Simulation summary

Crystal; Symmetry; Case; Functional; Remark; Result
fluorite-type AuAl2 (311) surface; -; d_slab = 16.3 Å; PBEsol; -; work function Φ 4.64 eV
Mn4Al4SiGe3; I4mm; -; PET-OMat-S (machine-learned potential); -; "GH 62.39 GPa; Young's modulus E in the Hill approximation 160.0 GPa; highest phonon frequency at q = 0 for the cell used in the calculation 369.0 cm^-1; formation energy referenced to the P4/nmm phases of MnAlGe and MnAlSi 4.305 meV atom⁻¹; ν_VRH 0.282; longitudinal acoustic velocity (polycrystalline average) 6.151 km s⁻¹"
Cd3ZnS4; Pm; neutral V_S (site 6 of 8), 32 atoms per supercell; HSE06; -; "calculated max. energy gap near EF 2.245 eV; calculated highest occupied to lowest unoccupied eigenvalue gap 2.245 eV"
Zr2ZnGa3; R-3m; neutral O interstitial, 24-atom cell; LDA; -; density of states N(E) averaged over approximately EF ± 0.4 eV 0.436 states/eV per atom
CeNiAs; P-6m2; Al_As, 1/8 substitution; HSE06; doubtful: it includes the strain energy of another functional's geometry; substitutional energy 1.83 eV
Rb2MgFeH6 (11-20) surface; P-3m1; d_slab = 9.0 Å; HSE06; -; calculated VBM–CBM gap 2.04 eV
Rh5Zn (101) surface; P4/mmm; d_slab = 10.5 Å; LDA; -; work function Φ 4.99 eV
YAlGe; I4/mmm; La_Y, 1/10 substitution; PBEsol; -; density of states N(E) averaged over approximately EF ± 0.4 eV 0.431 states/eV per atom
ZrNbSi2As2; P4mm; Ti_Zr, 1/4 substitution; PBEsol; -; substitutional energy 0.47 eV
Ir2PdNi; R-3m; -; r2SCAN; -; average volume per atom 13.6 Å^3/atom
CaSb2F12; P-1; sheet, 1 layer; r2SCAN+rVV10; -; IP 11.31 eV
AgH4WNS4; I-4; Se substituting for N, 1 in 4; rev-vdW-DF2; -; substitutional energy 3.50 eV